LiAgAt2 in P3m1
functional: r2SCAN+rVV10
atomic volume: 36 Å³ per atom